{"formula": "trigonal Ga9NAs8", "sg": "P31m", "case": "neutral Ga vacancy (VGa) (site 1 of 4), 36-atom cell, from the pure elements", "xc": "DFT (r2SCAN)", "remark": "doubtful", "E_form [eV]": 3.23}
{"formula": "cubic Ni3Sb", "sg": "Pm-3n", "case": "neutral interstitial N atom (N_i), 32-atom cell, Ni-rich", "xc": "hybrid DFT (HSE06)", "remark": "doubtful: it includes the strain energy of another functional's geometry", "E_form [eV]": 1.43}
{"formula": "orthorhombic KTl", "sg": "Cmce", "case": "neutral K vacancy (VK) (next to 4 K and 6 Tl), 24-atom cell, Tl-rich", "xc": "r2SCAN+D4", "E_form [eV]": 0.76}
{"formula": "Mg2YSnN", "sg": "P4/mmm", "case": "neutral Sn-on-Mg antisite, 30-atom cell, from the pure elements", "xc": "AM05", "remark": "doubtful: it includes the strain energy of another functional's geometry", "E_form [eV]": 1.86}